DFT results

Compound  Symmetry  Case  Method  Volume [Å³ per atom]
Ba3RhC3N3  P63/m  -1.6% uniaxial strain along [11-20]  r²SCAN  21.5